DFT results

| Formula | Space group | Functional | Shear modulus G [GPa] | Elastic modulus [GPa] |
|---|---|---|---|---|
| Ti5Ru | No. 12 | r2SCAN meta-GGA | 68 | 176 |